Calculations on Na incorporated on the Al sublattice in wurtzite AlN (space group P6_3mc) (charge -1, spin 1/2, about Cs symmetry, nucleus: Al with 4 N at 1.87 to 1.91 Å, 1.91 Å from the atom with the most spin) with HSE06 (remark: the isotropic part lacks core polarization) yield a smallest-magnitude principal value of the ²⁷Al hyperfine tensor of -21.9 MHz, a ²⁷Al principal hyperfine constant Aii (middle in magnitude) of -24.7 MHz and a ²⁷Al principal hyperfine constant Aii (largest in magnitude) of -25.5 MHz.